Q: What does PW6B95-D3(BJ)//ωB97X-D3(BJ) give for the reactant complex of the gas-phase oxidative addition Rh(MeCp) + NH3 → RhH(MeCp)(NH2) (triplet multiplicity) (remark: not checked against measurements)?
A: The relative enthalpy ΔH at 298 K (isolated reactants taken as zero) is -97.3 kJ mol⁻¹.

Task: estimate the PW6B95-D3(BJ)//ωB97X-D3(BJ) result for an intermediate of the gas-phase insertion RhCl(CO)2 + SiH2 → Rh(SiH2Cl)(CO)2 (singlet, with both the old and the new bonds, off the path) (remark: not checked against measurements).
Answer: relative enthalpy ΔH at 298 K (isolated reactants taken as zero) -231.0 kJ mol⁻¹

Q: What does ωB97M-V//ωB97X-D3(BJ) (ωB97X-V for some structures) give for the reactant complex of the gas-phase oxidative addition Ru(PhEt) + NH3 → RuH(PhEt)(NH2) (triplet; PhEt: ethylbenzene) (remark: not checked against measurements)?
A: The relative enthalpy ΔH at 298 K (isolated reactants taken as zero) is -90.8 kJ mol⁻¹.

Task: estimate the PW6B95-D3(BJ)//ωB97X-D3(BJ) result for the pre-reactive complex in the gas-phase reaction of MoOCl₄ with Si(OCH₃)(OSiH₃)₃ to give MoO(CH₃O)Cl₃ and SiCl(OSiH₃)₃ (singlet; second reactant: a molecular model of a methoxy group; surface modeled: silica) (remark: not checked against measurements).
Answer: relative enthalpy ΔH at 298 K (isolated reactants taken as zero) -68.6 kJ mol⁻¹

Task: estimate the PW6B95-D3(BJ)//ωB97X-D3(BJ) result for the product complex of the gas-phase ligand exchange TaF5 + Al(N(CH3)2)3 → Ta(N(CH3)2)F4 + Al(N(CH3)2)2F (multiplicity: singlet) (remark: not checked against measurements).
Answer: relative enthalpy ΔH at 298 K (isolated reactants taken as zero) -246.0 kJ mol⁻¹

Task: estimate the PW6B95-D3(BJ)//ωB97X-D3(BJ) result for the product complex of the gas-phase ligand exchange Ir(acac)(CO)2 + AlCl3 → IrCl(CO)2 + Al(acac)Cl2 (singlet; acac: acetylacetonate) (remark: not checked against measurements).
Answer: relative enthalpy ΔH at 298 K (isolated reactants taken as zero) -172.4 kJ mol⁻¹

Task: estimate the r²SCAN-D4//ωB97X-D3(BJ) result for a gas-phase ligand-exchange intermediate (reactants HfI₄ + Al(CH₃)₂Cl, products HfClI₃ + Al(CH₃)₂I) (total spin 0, having both the existing and the new bonds) (remark: not checked against measurements).
Answer: relative enthalpy ΔH at 298 K (isolated reactants taken as zero) -65.4 kJ mol⁻¹

Q: What does PBE0-D3(BJ)//ωB97X-D3(BJ) give for the reactant complex of the gas-phase abstraction Nb((CH3)3CN)(N(CH3)2)3 + H → Nb((CH3)3CN)(CH3NCH2)(N(CH3)2)2 + H2 (total electron spin 1/2) (remark: not checked against measurements)?
A: The relative enthalpy ΔH at 298 K (isolated reactants taken as zero) is -36.9 kJ mol⁻¹.

Q: What does r²SCAN-D4//ωB97X-D3(BJ) give for the product complex of the gas-phase ligand exchange RhCl(CO)2 + AlH3 → RhH(CO)2 + AlH2Cl (singlet) (remark: not checked against measurements)?
A: The relative enthalpy ΔH at 298 K (isolated reactants taken as zero) is -279.2 kJ mol⁻¹.

Q: What does PW6B95-D3(BJ)//ωB97X-D3(BJ) give for the reactant complex of the gas-phase ligand exchange InCl3 + Al(CH3)3 → In(CH3)Cl2 + Al(CH3)2Cl (singlet) (remark: not checked against measurements)?
A: The relative enthalpy ΔH at 298 K (isolated reactants taken as zero) is -40.5 kJ mol⁻¹.

Q: What does ωB97M-V//ωB97X-D3(BJ) give for an intermediate of the gas-phase ligand exchange Ir(EtCp)(chd) + AlCl3 → Ir(chd)Cl + Al(EtCp)Cl2 (singlet, with both the old and the new bonds; chd: 1,3-cyclohexadiene) (remark: not checked against measurements)?
A: The relative enthalpy ΔH at 298 K (isolated reactants taken as zero) is -7.7 kJ mol⁻¹.

Task: estimate the ωB97M-V//ωB97X-D3(BJ) result for the reactant complex of the gas-phase protolysis Rh(acac)3 + HCl → Rh(acac)2Cl + Hacac (singlet; Hacac: acetylacetone (enol), acac: acetylacetonate) (remark: not checked against measurements).
Answer: relative enthalpy ΔH at 298 K (isolated reactants taken as zero) -34.6 kJ mol⁻¹

Q: What does PBE0-D3(BJ)//ωB97X-D3(BJ) give for an intermediate of the gas-phase addition MoO2F2 + HCHO → Mo(HCOO)(OH)F2 (singlet, whose only reacting bonds are the old H-C and the new C-O) (remark: not checked against measurements)?
A: The relative enthalpy ΔH at 298 K (isolated reactants taken as zero) is -27.0 kJ mol⁻¹.

Task: estimate the ωB97M-V//ωB97X-D3(BJ) result for the reactant complex of the gas-phase reaction Hf(CH3O)3Cp + Si(OH)(CH3)(OSiH3)2 → Hf(OSi(CH3)(OSiH3)2)(CH3O)2Cp + CH3OH (singlet; second reactant: a molecular model of a silanol beside a methyl; surface modeled: a low-k organosilicate) (remark: not checked against measurements).
Answer: relative enthalpy ΔH at 298 K (isolated reactants taken as zero) -65.4 kJ mol⁻¹

Q: What does ωB97M-V//ωB97X-D3(BJ) give for a gas-phase ligand-exchange intermediate (reactants ScBr₃ + AlH₃, products ScHBr₂ + AlH₂Br) (total spin 0, having both the existing and the new bonds) (remark: not checked against measurements)?
A: The relative enthalpy ΔH at 298 K (isolated reactants taken as zero) is -142.8 kJ mol⁻¹.

Task: estimate the PBE0-D3(BJ)//ωB97X-D3(BJ) result for the product complex of the gas-phase reaction Si(CH3)3(N(CH3)2) + Si(O)(OSiH3)3 → Si(CH2)(CH3)2(N(CH3)2) + Si(OH)(OSiH3)3 (doublet; second reactant: a molecular model of a non-bridging oxygen, which is an Si-O radical; surface modeled: silica) (remark: not checked against measurements).
Answer: relative enthalpy ΔH at 298 K (isolated reactants taken as zero) -139.1 kJ mol⁻¹

Q: What does PBE0-D3(BJ)//ωB97X-D3(BJ) give for the reactant-side complex on the gas-phase pathway from Al(CH₃)₃ + SiH₃NHSiH₃ to Al(N(SiH₃)₂)(CH₃)₂ + CH₄ (singlet; second reactant: a molecular model of an imide bridge; surface modeled: silicon nitride) (remark: not checked against measurements)?
A: The relative enthalpy ΔH at 298 K (isolated reactants taken as zero) is -71.5 kJ mol⁻¹.

Task: estimate the PW6B95-D3(BJ)//ωB97X-D3(BJ) result for the product complex that precedes separation into Si(OCH₃)₂(CH₂CH₂CH₃)(OSiH₂OSiH₂OH) and CH₃OH in the vapor-phase Si(OCH₃)₃(CH₂CH₂CH₃) + HOSiH₂OSiH₂OH reaction (singlet; path: proton relay through the neighboring OH; second reactant: a molecular model of a pair of neighbouring silanols; surface modeled: silica) (remark: not checked against measurements).
Answer: relative enthalpy ΔH at 298 K (isolated reactants taken as zero) -78.1 kJ mol⁻¹

Q: What does ωB97M-V//ωB97X-D3(BJ) give for an intermediate of the gas-phase ligand exchange ZrF4 + AlH3 → ZrHF3 + AlH2F (singlet, with both the old and the new bonds) (remark: not checked against measurements)?
A: The relative enthalpy ΔH at 298 K (isolated reactants taken as zero) is -108.3 kJ mol⁻¹.

Q: What does PW6B95-D3(BJ)//ωB97X-D3(BJ) give for the pre-reaction complex of the gas-phase ligand exchange SnCl₄ + SiH₃N(CH₃)₂ → Sn(N(CH₃)₂)Cl₃ + SiH₃Cl (multiplicity: singlet) (remark: not checked against measurements)?
A: The relative enthalpy ΔH at 298 K (isolated reactants taken as zero) is -45.2 kJ mol⁻¹.

Task: estimate the ωB97M-V//ωB97X-D3(BJ) result for the reactant complex of the gas-phase reaction MoH2Cp2 + HOSiH2OSiH2OH → MoH(OSiH2OSiH2OH)Cp2 + H2 (singlet; second reactant: a molecular model of a pair of neighbouring silanols; surface modeled: silica) (remark: not checked against measurements).
Answer: relative enthalpy ΔH at 298 K (isolated reactants taken as zero) -58.8 kJ mol⁻¹

Q: What does r²SCAN-D4//ωB97X-D3(BJ) give for the product complex of the gas-phase reaction WF6 + Si(OH)2(OSiH3)2 → W(OSi(OH)(OSiH3)2)F5 + HF (singlet; second reactant: a molecular model of a geminal silanol; surface modeled: silica) (remark: not checked against measurements)?
A: The relative enthalpy ΔH at 298 K (isolated reactants taken as zero) is -42.5 kJ mol⁻¹.

Task: estimate the ωB97M-V//ωB97X-D3(BJ) result for the encounter complex in the gas-phase protolytic reaction of NbF₅ with HCOOH yielding Nb(HCOO)F₄ and HF (multiplicity: singlet) (remark: not checked against measurements).
Answer: relative enthalpy ΔH at 298 K (isolated reactants taken as zero) -97.9 kJ mol⁻¹

Q: What does PW6B95-D3(BJ)//ωB97X-D3(BJ) give for the product complex of the gas-phase ligand exchange NbF5 + TiCl4 → NbClF4 + TiCl3F (singlet) (remark: not checked against measurements)?
A: The relative enthalpy ΔH at 298 K (isolated reactants taken as zero) is -43.6 kJ mol⁻¹.

Q: What does PBE0-D3(BJ)//ωB97X-D3(BJ) give for the reactant complex of the gas-phase insertion WOF4 + SiCl2 → WO(SiCl2F)F3 (singlet) (remark: not checked against measurements)?
A: The relative enthalpy ΔH at 298 K (isolated reactants taken as zero) is -35.2 kJ mol⁻¹.

Task: estimate the PBE0-D3(BJ)//ωB97X-D3(BJ) result for the product complex of the gas-phase protolysis Ru(dmpd)2 + HCl → Ru(dmpd)Cl + Hdmpd (singlet; Hdmpd: 2,4-dimethyl-1,3-pentadiene, dmpd: 2,4-dimethylpentadienyl) (remark: not checked against measurements).
Answer: relative enthalpy ΔH at 298 K (isolated reactants taken as zero) -58.8 kJ mol⁻¹

Q: What does r²SCAN-D4//ωB97X-D3(BJ) give for the product complex (PC) for the abstraction MoF₅(g) + CH₃(g) → MoF₄(g) + CH₃F(g) (triplet multiplicity) (remark: not checked against measurements)?
A: The relative enthalpy ΔH at 298 K (isolated reactants taken as zero) is -77.4 kJ mol⁻¹.

Q: What does r²SCAN-D4//ωB97X-D3(BJ) give for an intermediate complex in the gas-phase insertion reaction of AlH(CH₃)₂ with SiF₂ forming Al(SiHF₂)(CH₃)₂ (singlet, both breaking and forming bonds present, off the reaction path) (remark: not checked against measurements)?
A: The relative enthalpy ΔH at 298 K (isolated reactants taken as zero) is -109.6 kJ mol⁻¹.

Task: estimate the PW6B95-D3(BJ)//ωB97X-D3(BJ) result for the prereaction complex for gas-phase formation of MoO(OB(OSiH₃)₂)Cl₃ and HCl from MoOCl₄ and B(OH)(OSiH₃)₂ (singlet; second reactant: a molecular model of boron's hydroxyl; surface modeled: silica) (remark: not checked against measurements).
Answer: relative enthalpy ΔH at 298 K (isolated reactants taken as zero) -49.0 kJ mol⁻¹

Task: estimate the r²SCAN-D4//ωB97X-D3(BJ) result for the reactant complex of the gas-phase reaction Al(CH3CH(CH3)O)(CH3)2 + Si(OH)(OSiH3)3 → Al(CH3CH(CH3)O)(CH3)(OH) + Si(CH3)(OSiH3)3 (singlet; second reactant: a molecular model of a lone silanol; surface modeled: silica) (remark: not checked against measurements).
Answer: relative enthalpy ΔH at 298 K (isolated reactants taken as zero) -96.7 kJ mol⁻¹

Q: What does r²SCAN-D4//ωB97X-D3(BJ) give for the product complex of the gas-phase abstraction WF6 + CH3 → WF5 + CH3F (doublet) (remark: not checked against measurements; strong spin-orbit coupling is left out)?
A: The relative enthalpy ΔH at 298 K (isolated reactants taken as zero) is 25.0 kJ mol⁻¹.

Q: What does PW6B95-D3(BJ)//ωB97X-D3(BJ) give for the reactant complex of the gas-phase reaction MoO2Br2 + Si(OH)3(Si(OH)3) → Mo(OSi(OH)3)2Br2 (singlet; second reactant: a molecular model of an oxygen vacancy, which is an Si-Si bond; surface modeled: silica) (remark: not checked against measurements)?
A: The relative enthalpy ΔH at 298 K (isolated reactants taken as zero) is -44.3 kJ mol⁻¹.